Formula, Case, Method, Remark, Result
amorphous InGaZnO4 of low density (4.75 g/cm³), "In atom (neighbours O at 2.09, 2.11, 2.12 and 2.22 Å; nearest metal Ga at 3.08 Å; 1.76 Å from the defect) at an O vacancy (charge +1; the missing O was bonded to 1 In and 2 Ga; nearest metals In at 1.8 Å, Ga at 1.8 Å, Ga at 2.8 Å, Ga at 3.2 Å and Zn at 3.6 Å)", r²SCAN, a learned potential made the glass; this form is never the stable one in HSE06, atomic s spin population ρ_s in the PAW sphere 0.045 electrons; p-projected spin density integrated over the atomic PAW sphere 0.039 electrons; d contribution to the atomic spin moment inside the PAW sphere 0.012 electrons
amorphous In-Ga-Zn oxide (In:Ga:Zn = 4:2:3), "O atom (neighbours Ga at 1.87 Å (which has 3 O), Zn at 2.08 Å (5 O), In at 2.12 Å (6 O), In at 2.28 Å (6 O); 3.2 Å from the defect) at an O vacancy (charge +1; the missing O was bonded to 1 In, 1 Ga and 1 Zn; nearest metals Ga at 1.9 Å, Zn at 2.4 Å, In at 2.5 Å, Zn at 2.9 Å and In at 3.5 Å)", r²SCAN, a learned potential made the glass; it may ionize in a larger cell; this form is never the stable one in HSE06, atomic s spin population ρ_s in the PAW sphere 0.006 electrons; p-projected spin density integrated over the atomic PAW sphere 0.038 electrons
non-crystalline In–Ga–Zn oxide with [In]:[Ga]:[Zn] = 1:1:2, "O atom (neighbours Zn at 1.90 Å (which has 4 O), Zn at 1.94 Å (4 O), Zn at 2.06 Å (4 O), In at 2.28 Å (4 O); 3.19 Å from the defect) at an O vacancy holding one H (charge 0; as H on metal; the missing O was bonded to 1 In and 2 Zn; nearest metals In at 1.6 Å, Zn at 2.2 Å, Zn at 2.4 Å, Zn at 3.1 Å and Ga at 3.4 Å)", HSE06 on r2SCAN geometries, a learned potential made the glass; it may ionize in a larger cell; this form is never the stable one in HSE06, atomic s spin population ρ_s in the PAW sphere 0.008 electrons; p-projected spin density integrated over the atomic PAW sphere 0.081 electrons
amorphous Ga-Zn oxide (Ga:Zn = 1:2), "O atom (neighbours Zn at 1.95 Å (which has 3 O), Zn at 1.97 Å (4 O), Zn at 2.07 Å (4 O), Zn at 2.09 Å (4 O); 2.71 Å from the defect) at interstitial H (charge 0; as H on metal; nearest metals Zn at 1.7 Å, Zn at 1.9 Å, Ga at 2.9 Å, Zn at 3.6 Å and Ga at 3.7 Å)", LAK on r2SCAN geometries, a learned potential made the glass; the structure isn't a minimum in HSE06; this form is never the stable one in HSE06, atomic s spin population ρ_s in the PAW sphere 0.004 electrons; p-projected spin density integrated over the atomic PAW sphere 0.111 electrons